Simulation summary

Calculations on a substitutional Mo impurity at the Ti site in TiNb6Ga [Amm2] (1 in 4) with PBEsol yield an average DOS within approximately ±0.4 eV of the Fermi level of 0.990 states/eV per atom.

Calculations on a substitutional Cd impurity at the Ca site in Ca2MgPd3Sb4 [P-4m2] (1 in 8) with HSE06 yield an average DOS within approximately ±0.4 eV of the Fermi level of 0.291 states/eV per atom.

Calculations on a neutral Co-on-Si antisite (next to 4 Co, 2 Ge, 4 Ru and 4 Si) in Ru3Co3Ge2Si4 [Amm2] (36-atom cell) with r2SCAN yield an average DOS within approximately ±0.4 eV of the Fermi level of 0.323 states/eV per atom, a spin polarisation of the electronic states near the Fermi level of 38.31 %, a net spin magnetic moment per cell of 10.13 Bohr magnetons and a highest spin moment of any atom of 1.823 Bohr magnetons.

With r2SCAN, we obtain for a substitutional In impurity at the Bi site (next to 1 Bi, 6 Ca and 1 Zn) in Ca2Zn2Bi3 [P-1] (1 in 12) an average DOS within approximately ±0.4 eV of the Fermi level of 0.170 states/eV per atom.

Calculations on a substitutional Sb impurity at the Ti site in ZrTiSe4 [P2/m] (1 in 4) with HSE06+D3(BJ) yield an average DOS within approximately ±0.4 eV of the Fermi level of 0.198 states/eV per atom.

With r2SCAN, we obtain for a neutral Si interstitial in Pt2PdSi4 [R-3m] (28-atom cell) an average DOS within approximately ±0.4 eV of the Fermi level of 0.269 states/eV per atom.

With HSE06, we obtain for a substitutional Nb impurity at the Ta site in Ta2Mn3Ge [R-3m] (1 in 8) an average DOS within approximately ±0.4 eV of the Fermi level of 0.646 states/eV per atom, a spin polarisation of the electronic states near the Fermi level of 19.14 %, a net spin magnetic moment per cell of 45.31 Bohr magnetons and a highest spin moment of any atom of 4.003 Bohr magnetons.

Calculations on Mg6LaSc [P4/mmm] with r2SCAN+D3(BJ) yield an average DOS within approximately ±0.4 eV of the Fermi level of 0.497 states/eV per atom.